First-principles data

Within r2SCAN, La2B2O4SeS (No. 8) is found to have a mean radius of the first coordination shell around the lanthanum site of 2.746 Å.